First-principles data

When the (0001) Shockley partial with b = 1/3⟨1-100⟩ and 90° character in ZnO (space group P6_3mc, #186) (Burgers vector 1/3⟨1-100⟩, line along ⟨11-20⟩, glide plane (0001), core structure: glide set, unreconstructed, dipole array with cores 15 Å apart) is calculated with HSE06 on r2SCAN geometries (remark: the same calculation in r2SCAN missed its lab check; the cell has little or no gap, so it may not be converged; an electronic state is unsure), the core energy relative to the lowest-energy core structure in r2SCAN, average of the O and Zn cores is 0.024 eV/Å.
We ran r2SCAN on the interstitial-type Frank partial dislocation in BAs (space group F-43m, #216) (Burgers vector 1/3⟨111⟩, line along ⟨110⟩, fault plane (111), core structure: 5/7 ring, with every atom fourfold, dipole array with cores 17 Å apart) (remark: this method missed its lab check; the cell has little or no gap, so it may not be converged) and found that its core energy relative to the lowest-energy core structure in r2SCAN, average of the As and B cores is 0.040 eV/Å.
We ran r2SCAN on the 90-degree Shockley partial in Ge (space group Fd-3m, #227) (Burgers vector 1/6⟨112⟩, line along ⟨110⟩, glide plane (111), core structure: glide set, with the single-period reconstruction, dipole array with cores 20 Å apart) (remark: this method missed its lab check) and found that its ΔE_core per unit dislocation length, referenced to the core configuration most stable in r2SCAN is 0.047 eV/Å.
We ran LAK on r2SCAN geometries on the pure edge threading dislocation with b = 1/3⟨11-20⟩ in InN (space group P6_3mc, #186) (Burgers vector 1/3⟨11-20⟩, line along [0001], glide plane (1-100), core structure: 5/7 ring, dipole array with cores 19 Å apart) (remark: the same calculation in r2SCAN missed its lab check; the cell has little or no gap, so it may not be converged) and found that its ΔE_core per unit dislocation length, referenced to the core configuration most stable in r2SCAN is 0.014 eV/Å.
When the screw-oriented perfect dislocation in SiC (space group F-43m, #216) (Burgers vector 1/2⟨110⟩, line along ⟨110⟩, core structure: glide set, reconstructed with a double period, dipole array with cores 15 Å apart) is calculated with HSE06 on r2SCAN geometries (remark: the same calculation in r2SCAN missed its lab check; the lowest core is split in two, so its energy depends on the cell), the ΔE_core per unit dislocation length, referenced to the core configuration most stable in r2SCAN is 0.061 eV/Å.
When the screw-oriented perfect dislocation in InAs (space group F-43m, #216) (Burgers vector 1/2⟨110⟩, line along ⟨110⟩, core structure: glide set, reconstructed with a double period, dipole array with cores 21 Å apart) is calculated with r2SCAN (remark: this method missed its lab check; the lowest core is split in two, so its energy depends on the cell), the ΔE_core per unit dislocation length, referenced to the core configuration most stable in r2SCAN is 0.014 eV/Å.
When the screw-oriented perfect dislocation in AlSb (space group F-43m, #216) (Burgers vector 1/2⟨110⟩, line along ⟨110⟩, core structure: shuffle set, in the middle of a six-membered ring, dipole array with cores 21 Å apart) is calculated with HSE06 on r2SCAN geometries (remark: the same calculation in r2SCAN missed its lab check; the lowest core is split in two, so its energy depends on the cell), the ΔE_core per unit dislocation length, referenced to the core configuration most stable in r2SCAN is 0.071 eV/Å.